First-principles data

At the DFT-r2SCAN level, TaCo (Pm-3m) shows an E_compound − E_competing phases of -59 meV per atom and a Fermi-level density of states of 0.28 per eV per atom.